{"formula": "UNiAl", "sg": "P-62m", "xc": "DFT (r2SCAN)", "per-atom electron population of the occupied Al(3p) states": 2.1, "centre of gravity of the occupied Al 3p states with respect to the Fermi energy [eV]": -2.83}
{"formula": "Ra₂AsBr", "sg": "R3̄m", "xc": "r2SCAN+rVV10", "per-atom electron population of the occupied As(4s) states": 1.8, "normalized first moment of the occupied As 4s projected density of states about the VBM [eV]": -8.25, "per-atom electron population of the occupied As(4p) states": 5.0, "normalized first moment of the occupied As 4p projected density of states about the VBM [eV]": -0.36, "per-atom electron population of the occupied Br(4p) states": 5.8, "normalized first moment of the occupied Br 4p projected density of states about the VBM [eV]": -4.17}
{"formula": "Y2TiPt9", "sg": "P4/mmm", "xc": "DFT (r2SCAN)", "per-atom electron population of the occupied Y(4d) states": 2.2, "centre of gravity of the occupied Y 4d states with respect to the Fermi energy [eV]": -3.42, "per-atom electron population of the occupied Ti(3d) states": 2.7, "centre of gravity of the occupied Ti 3d states with respect to the Fermi energy [eV]": -2.98, "per-atom electron population of the occupied Pt(5d) states": 9.0, "centre of gravity of the occupied Pt 5d states with respect to the Fermi energy [eV]": -3.29}
{"formula": "C₂₁H₁₂F₃NO₃", "sg": "P1̄", "xc": "r2SCAN+rVV10", "per-atom electron population of the occupied N(2p) states": 3.5, "normalized first moment of the occupied N 2p projected density of states about the VBM [eV]": -4.47, "per-atom electron population of the occupied F(2p) states": 5.1, "normalized first moment of the occupied F 2p projected density of states about the VBM [eV]": -7.14}
{"formula": "LaPuH₂I₄", "sg": "P6̄m2", "xc": "r2SCAN+rVV10", "per-atom electron population of the occupied H(1s) states": 1.1, "normalized first moment of the occupied H 1s projected density of states about the VBM [eV]": -3.02, "per-atom electron population of the occupied I(5p) states": 5.1, "normalized first moment of the occupied I 5p projected density of states about the VBM [eV]": -2.61}
{"formula": "AcAlSeO₆", "sg": "P312", "xc": "DFT (r2SCAN)", "per-atom electron population of the occupied Se(4p) states": 1.5, "normalized first moment of the occupied Se 4p projected density of states about the VBM [eV]": -5.88, "per-atom electron population of the occupied O(2p) states": 4.9, "normalized first moment of the occupied O 2p projected density of states about the VBM [eV]": -2.16}
{"formula": "Ca3Cu4Ga4", "sg": "I-43m", "xc": "DFT (r2SCAN)", "per-atom electron population of the occupied Cu(3d) states": 9.7, "centre of gravity of the occupied Cu 3d states with respect to the Fermi energy [eV]": -3.43, "per-atom electron population of the occupied Ga(4s) states": 1.5, "centre of gravity of the occupied Ga 4s states with respect to the Fermi energy [eV]": -6.35, "per-atom electron population of the occupied Ga(4p) states": 2.9, "centre of gravity of the occupied Ga 4p states with respect to the Fermi energy [eV]": -2.24}
{"formula": "La₂YBi₂", "sg": "P4/mbm", "xc": "r2SCAN+rVV10", "per-atom electron population of the occupied La(5d) states": 2.2, "centre of gravity of the occupied La 5d states with respect to the Fermi energy [eV]": -2.05, "per-atom electron population of the occupied La(4f) states": 0.1, "centre of gravity of the occupied La 4f states with respect to the Fermi energy [eV]": -1.68, "per-atom electron population of the occupied Y(4d) states": 1.8, "centre of gravity of the occupied Y 4d states with respect to the Fermi energy [eV]": -1.68}
{"formula": "MgZrPtAg", "sg": "F4̄3m", "xc": "DFT (r2SCAN)", "per-atom electron population of the occupied Zr(4d) states": 3.2, "centre of gravity of the occupied Zr 4d states with respect to the Fermi energy [eV]": -2.47, "per-atom electron population of the occupied Pt(5d) states": 9.1, "centre of gravity of the occupied Pt 5d states with respect to the Fermi energy [eV]": -3.55, "per-atom electron population of the occupied Ag(4d) states": 9.8, "centre of gravity of the occupied Ag 4d states with respect to the Fermi energy [eV]": -5.56}
{"formula": "LiNbO₃", "sg": "Amm2", "xc": "DFT (r2SCAN)", "per-atom electron population of the occupied Nb(4d) states": 2.5, "normalized first moment of the occupied Nb 4d projected density of states about the VBM [eV]": -3.62, "per-atom electron population of the occupied O(2p) states": 4.9, "normalized first moment of the occupied O 2p projected density of states about the VBM [eV]": -2.20}
{"formula": "Sr₂Pt₃GaSn₄", "sg": "P4̄m2", "xc": "DFT (r2SCAN)", "per-atom electron population of the occupied Pt(5d) states": 9.2, "centre of gravity of the occupied Pt 5d states with respect to the Fermi energy [eV]": -3.40, "per-atom electron population of the occupied Ga(4s) states": 1.2, "centre of gravity of the occupied Ga 4s states with respect to the Fermi energy [eV]": -6.39, "per-atom electron population of the occupied Ga(4p) states": 2.3, "centre of gravity of the occupied Ga 4p states with respect to the Fermi energy [eV]": -3.74}
{"formula": "hcp Re", "sg": "P63/mmc", "xc": "DFT (r2SCAN)", "per-atom electron population of the occupied Re(5d) states": 5.9, "centre of gravity of the occupied Re 5d states with respect to the Fermi energy [eV]": -3.00}
{"formula": "Mg₂Pd₈Ag", "sg": "C2/m", "xc": "DFT (r2SCAN)", "per-atom electron population of the occupied Pd(4d) states": 9.5, "centre of gravity of the occupied Pd 4d states with respect to the Fermi energy [eV]": -2.36, "per-atom electron population of the occupied Ag(4d) states": 9.8, "centre of gravity of the occupied Ag 4d states with respect to the Fermi energy [eV]": -4.26}
{"formula": "RbCoH₃", "sg": "P6₃/mmc", "xc": "DFT (r2SCAN)", "per-atom electron population of the occupied Rb(4p) states": 6.0, "centre of gravity of the occupied Rb 4p states with respect to the Fermi energy [eV]": -12.33, "per-atom electron population of the occupied Co(3d) states": 7.9, "centre of gravity of the occupied Co 3d states with respect to the Fermi energy [eV]": -2.03, "per-atom electron population of the occupied H(1s) states": 1.3, "centre of gravity of the occupied H 1s states with respect to the Fermi energy [eV]": -4.97}
{"formula": "RbAsF₄", "sg": "P2₁", "xc": "DFT (r2SCAN)", "per-atom electron population of the occupied F(2p) states": 5.6, "normalized first moment of the occupied F 2p projected density of states about the VBM [eV]": -3.08}
{"formula": "Cs₄Hg₃Cl₁₀", "sg": "I4/mmm", "xc": "r2SCAN+rVV10", "per-atom electron population of the occupied Cs(5p) states": 6.0, "normalized first moment of the occupied Cs 5p projected density of states about the VBM [eV]": -6.84, "per-atom electron population of the occupied Hg(5d) states": 10, "normalized first moment of the occupied Hg 5d projected density of states about the VBM [eV]": -5.80, "per-atom electron population of the occupied Cl(3p) states": 5.7, "normalized first moment of the occupied Cl 3p projected density of states about the VBM [eV]": -1.94}
{"formula": "Ca2Ir4GaSi3", "sg": "P-4m2", "xc": "DFT (r2SCAN)", "per-atom electron population of the occupied Ir(5d) states": 8.2, "centre of gravity of the occupied Ir 5d states with respect to the Fermi energy [eV]": -3.33, "per-atom electron population of the occupied Ga(4s) states": 1.2, "centre of gravity of the occupied Ga 4s states with respect to the Fermi energy [eV]": -7.32, "per-atom electron population of the occupied Ga(4p) states": 2.2, "centre of gravity of the occupied Ga 4p states with respect to the Fermi energy [eV]": -4.21}
{"formula": "Na₃ThBr₇", "sg": "Cm", "xc": "r2SCAN+rVV10", "per-atom electron population of the occupied Th(6d) states": 2.1, "per-atom electron population of the occupied Th(5f) states": 0.6, "normalized first moment of the occupied Th 5f projected density of states about the VBM [eV]": -1.08, "per-atom electron population of the occupied Br(4p) states": 5.5, "normalized first moment of the occupied Br 4p projected density of states about the VBM [eV]": -1.31}
{"formula": "Y2NiRh4As3", "sg": "P-4m2", "xc": "DFT (r2SCAN)", "per-atom electron population of the occupied Y(4d) states": 2.1, "centre of gravity of the occupied Y 4d states with respect to the Fermi energy [eV]": -2.82, "per-atom electron population of the occupied Ni(3d) states": 8.8, "centre of gravity of the occupied Ni 3d states with respect to the Fermi energy [eV]": -1.87, "per-atom electron population of the occupied Rh(4d) states": 8.3, "centre of gravity of the occupied Rh 4d states with respect to the Fermi energy [eV]": -3.16}
{"formula": "Ba2AlGe3", "sg": "Pmm2", "xc": "DFT (r2SCAN)", "per-atom electron population of the occupied Ge(4p) states": 3.3, "centre of gravity of the occupied Ge 4p states with respect to the Fermi energy [eV]": -2.94}
{"formula": "Zr₂TiRh₂In₃", "sg": "Amm2", "xc": "DFT (r2SCAN)", "per-atom electron population of the occupied In(5s) states": 1.1, "centre of gravity of the occupied In 5s states with respect to the Fermi energy [eV]": -6.14, "per-atom electron population of the occupied In(5p) states": 2.3, "centre of gravity of the occupied In 5p states with respect to the Fermi energy [eV]": -2.97}
{"formula": "Ba₂Pd₂Bi₃", "sg": "Cmcm", "xc": "r2SCAN+rVV10", "per-atom electron population of the occupied Ba(5p) states": 6.0, "centre of gravity of the occupied Ba 5p states with respect to the Fermi energy [eV]": -13.69, "per-atom electron population of the occupied Pd(4d) states": 9.5, "centre of gravity of the occupied Pd 4d states with respect to the Fermi energy [eV]": -2.52, "per-atom electron population of the occupied Bi(6s) states": 1.8, "centre of gravity of the occupied Bi 6s states with respect to the Fermi energy [eV]": -10.78}
{"formula": "LaY₂Al", "sg": "P4/mmm", "xc": "DFT (r2SCAN)", "per-atom electron population of the occupied Al(3p) states": 2.3, "centre of gravity of the occupied Al 3p states with respect to the Fermi energy [eV]": -1.83}
{"formula": "Ti3InN", "sg": "Cmcm", "xc": "DFT (r2SCAN)", "per-atom electron population of the occupied N(2p) states": 4.1, "centre of gravity of the occupied N 2p states with respect to the Fermi energy [eV]": -5.40}
{"formula": "LiSc2Te3", "sg": "Immm", "xc": "r2SCAN+rVV10", "per-atom electron population of the occupied Sc(3d) states": 1.8, "centre of gravity of the occupied Sc 3d states with respect to the Fermi energy [eV]": -3.10, "per-atom electron population of the occupied Te(5s) states": 1.7, "centre of gravity of the occupied Te 5s states with respect to the Fermi energy [eV]": -12.26, "per-atom electron population of the occupied Te(5p) states": 4.8, "centre of gravity of the occupied Te 5p states with respect to the Fermi energy [eV]": -3.88}
{"formula": "Ba₂FeTeO₆", "sg": "I4/mmm", "xc": "r2SCAN+U", "per-atom electron population of the occupied Te(5p) states": 1.2, "normalized first moment of the occupied Te 5p projected density of states about the VBM [eV]": -6.66, "per-atom electron population of the occupied O(2p) states": 5.2, "normalized first moment of the occupied O 2p projected density of states about the VBM [eV]": -3.41}
{"formula": "La₃Zn₄Si₂", "sg": "C2/m", "xc": "DFT (r2SCAN)", "per-atom electron population of the occupied Si(3p) states": 3.5, "centre of gravity of the occupied Si 3p states with respect to the Fermi energy [eV]": -2.16}
{"formula": "Rb₂Ca₂USe₆", "sg": "C2/m", "xc": "r2SCAN+rVV10", "per-atom electron population of the occupied Rb(4p) states": 6.0, "normalized first moment of the occupied Rb 4p projected density of states about the VBM [eV]": -10.27, "per-atom electron population of the occupied U(6d) states": 2.9, "per-atom electron population of the occupied U(5f) states": 2.8, "normalized first moment of the occupied U 5f projected density of states about the VBM [eV]": -0.83, "per-atom electron population of the occupied Se(4p) states": 4.8}
{"formula": "LaInSnGe", "sg": "Pmmm", "xc": "DFT (r2SCAN)", "per-atom electron population of the occupied La(5d) states": 2.4, "centre of gravity of the occupied La 5d states with respect to the Fermi energy [eV]": -2.75, "per-atom electron population of the occupied La(4f) states": 0.2, "centre of gravity of the occupied La 4f states with respect to the Fermi energy [eV]": -1.23, "per-atom electron population of the occupied In(5s) states": 1.2, "centre of gravity of the occupied In 5s states with respect to the Fermi energy [eV]": -5.21}
{"formula": "NiV(BO3)2", "sg": "P-1", "xc": "r2SCAN+U", "per-atom electron population of the occupied Ni(3d) states": 8.2, "normalized first moment of the occupied Ni 3d projected density of states about the VBM [eV]": -2.88, "per-atom electron population of the occupied V(3d) states": 2.9, "normalized first moment of the occupied V 3d projected density of states about the VBM [eV]": -3.29, "per-atom electron population of the occupied B(2p) states": 1.0, "normalized first moment of the occupied B 2p projected density of states about the VBM [eV]": -5.70}
{"formula": "Sc₄InN₂S", "sg": "P6̄m2", "xc": "DFT (r2SCAN)", "per-atom electron population of the occupied N(2p) states": 4.2, "centre of gravity of the occupied N 2p states with respect to the Fermi energy [eV]": -4.16, "per-atom electron population of the occupied S(3p) states": 4.8, "centre of gravity of the occupied S 3p states with respect to the Fermi energy [eV]": -4.75}
{"formula": "ScInO₃", "sg": "Pnma", "xc": "DFT (r2SCAN)", "per-atom electron population of the occupied Sc(3d) states": 1.2, "normalized first moment of the occupied Sc 3d projected density of states about the VBM [eV]": -2.37, "per-atom electron population of the occupied In(5s) states": 0.5, "normalized first moment of the occupied In 5s projected density of states about the VBM [eV]": -4.89, "per-atom electron population of the occupied In(5p) states": 0.7, "normalized first moment of the occupied In 5p projected density of states about the VBM [eV]": -3.06}